optB86b-vdW run on Cd2MnI5Cl (Cm) (remark: doubtful: it includes the strain energy of another functional's geometry) finished: enthalpy of formation = -0.9 eV per atom
PBEsol run on AlInWO6 (P312) finished: electron effective mass = 0.97 mₑ
PBEsol run on Sr2In (I4/mmm) finished: electronic DOS in a window of about ±0.2 eV centered on the Fermi energy = 0.795 states/eV per atom, mean Fermi velocity ⟨vF⟩ = 4.554 10⁵ m/s, shear modulus (VRH average) = 12.83 GPa, VRH Young's modulus = 31.84 GPa, elastic modulus C11 = 37.25 GPa, elastic modulus C12 = 14.69 GPa
r²SCAN run on In3RhGa2 (Immm) (remark: without LO-TO splitting) finished: ω_max(Γ) = 189 cm⁻¹